KLiTa2O6 in Fm-3m; DFT-r2SCAN (remark: doubtful: the cell and its end members may not have kept one structure); energy of mixing from KTaO3 and LiTaO3 in the Pm-3m structure 3.685 meV/atom